| Formula | System | Method | Remark | Result |
|---|---|---|---|---|
| amorphous Ga-Zn oxide (Ga:Zn = 1:1) | O atom (bonded to 1 Ga and 3 Zn; 1.96 Å from the defect) at an O vacancy (charge +2; the missing O was bonded to 1 Ga and 3 Zn; nearest metals Ga at 2.1 Å, Zn at 2.2 Å, Zn at 2.2 Å, Zn at 2.2 Å and Ga at 3.0 Å) | DFT (r2SCAN) | such values missed their lab check; a learned potential made the glass; includes a lasting rearrangement of the glass | NQCC C_Q for ¹⁷O -3.81 MHz; quadrupolar asymmetry parameter ηQ 0.34 |
| non-crystalline In-Ga oxide of metal composition In:Ga = 1:1 | O atom (bonded to 2 In and 2 Ga; 3.68 Å from the defect) at interstitial H (charge +1; as a hydroxyl; nearest metals Ga at 2.4 Å, Ga at 2.5 Å, In at 2.5 Å, In at 2.6 Å and Ga at 3.1 Å) | HSE06 on r2SCAN geometries | such values missed their lab check; a learned potential made the glass; the sign means little, as η is near 1 | NQCC C_Q for ¹⁷O 2.54 MHz |